{"compound": "YSc2AlO", "space_group": "P4/mmm", "method": "r2SCAN meta-GGA", "reflectance at 450 nm [%]": 52, "reflectance at 550 nm [%]": 57, "reflectance at 633 nm [%]": 56, "reflectance at 650 nm [%]": 55}
{"compound": "trigonal Cs₃As₂F₉", "space_group": "No. 164", "method": "r2SCAN shifted to the HSE06 gap", "static refractive index n(0)": 1.58, "high-frequency relative permittivity": 2.49, "RI at 589 nm": 1.60, "double refraction at long wavelengths": 0.035, "Δn at 589 nm": 0.044, "Abbe value": 34}
{"compound": "orthorhombic RbYbGaTe₃", "space_group": "No. 63", "method": "r2SCAN+rVV10", "Rb 4p orbital occupancy per atom": 6.0, "centroid of the occupied Rb 4p PDOS (EF = 0) [eV]": -12.35, "Yb 5d orbital occupancy per atom": 1.7, "Yb 4f orbital occupancy per atom": 13.7, "centroid of the occupied Yb 4f PDOS (EF = 0) [eV]": -0.41, "Ga 4s orbital occupancy per atom": 1.2}
{"compound": "Zr5Sb", "space_group": "Cmmm", "method": "r2SCAN meta-GGA", "volume [A^3/atom]": 22.6}
{"compound": "tetragonal HgBiSb", "space_group": "No. 107", "method": "r2SCAN+rVV10", "average partial charge on mercury by Bader partitioning [e]": -0.04, "average partial charge on bismuth by Bader partitioning [e]": 0.08, "average partial charge on antimony by Bader partitioning [e]": -0.04}
{"compound": "LaRuRh2Ga4", "space_group": "R-3m", "method": "r2SCAN meta-GGA", "density of electronic states at εF [per eV per atom]": 0.37}
{"compound": "tetragonal Ca₃Au₂Sn", "space_group": "No. 123", "method": "r2SCAN meta-GGA", "hyperbolic spectral bandwidth Δ(ħω) [eV]": 0.00, "mean interband ε″ (800–2500 nm)": 19}
{"compound": "orthorhombic Ca₂LaTaN₄", "space_group": "No. 31", "method": "r2SCAN + spin-orbit coupling", "r²SCAN energy gap with spin-orbit interaction [eV]": 2.51}